Calculated properties

Formula, Symmetry, Functional, Mean atomic volume [Å^3/atom]
KNaFeCl4, P21, r²SCAN+U+rVV10, 25.7
CoPS (cobalt phosphosulphide), Pmn2₁, r2SCAN, 13.4
Pd₃Sr₃Zn₈, Immm, r2SCAN, 19.9
PdPtTi₂Zn₄, P-4m2, r2SCAN, 14.5
InMn₇N₂, P4/mmm, r2SCAN, 13.0
CaCl₈In₃Na₃, R-3m, r²SCAN+rVV10, 27.6
BaF₈Li₂Np, C2, r2SCAN, 14.0
MnSe₃Sn₂, Pnma, r²SCAN+rVV10, 26.9
Li₃S₈U₃, R-3m, r2SCAN, 24.1
CuFeAlO4, P21, r²SCAN+U, 9.9
Sc4HfRu, P4/mmm, r2SCAN, 21.9
CuBC₄N₄ (copper(I) tetracyanoborate), P-43m, r2SCAN, 15.6
Ge₃La₂Ni₄P, P-4m2, r2SCAN, 16.7
Se₈Sn₂Zr₃, C2/m, r²SCAN+rVV10, 27.6
Ag₅Cu, P4/mmm, r2SCAN, 16.3
C₁₇H₁₃NO₃, P-1, r²SCAN+rVV10, 9.4